Simulation summary

| crystal | functional | distance to the closest Ir atom at the foot of the step [Å] | Bader charge at the step's foot [e] | absolute value of the Hirshfeld magnetic moment at the step's foot [μB] |
|---|---|---|---|---|
| one Mo adatom at the A step of Ir(111), the step with a square microfacet | r2SCAN+rVV10 | 2.46 | 0.97 | 0.00 |